First-principles data

MoPt9Sn2 in P4/mmm by r2SCAN + SOC => μ_orb of Mo (spins ∥ c) 0.026 Bohr magnetons, Mo orbital moment for magnetization along the a axis 0.056 Bohr magnetons
Li6FeN4 in P42/nmc, #137 by r2SCAN + SOC => μ_orb of Fe (spins ∥ c) -0.006 Bohr magnetons, μ_orb of N (spins ∥ c) 0.003 Bohr magnetons, Fe orbital moment for magnetization along the a axis -0.006 Bohr magnetons, N orbital moment for magnetization along the a axis 0.002 Bohr magnetons